Calculated properties

Formula	System	Theory	Remark	Energy to move a solute from an interstitial site in bulk NiSi2 to the TiN fracture surface (negative if bound) [eV]
interstitial H at the metastable form of the coincidence interface of Si-terminated NiSi2(111) with N-terminated TiN(111)	one solute atom per 0.88 nm², matched at 7:12 surface cells, rotated by 10.9°, TiN strained by -2.8% and -2.8%	r²SCAN	not checked against measurements; an idealized interface, with no sites tried inside the TiN; the clean interface may be only metastable; the conductor would break within itself first; the fracture surfaces are metastable	-3.21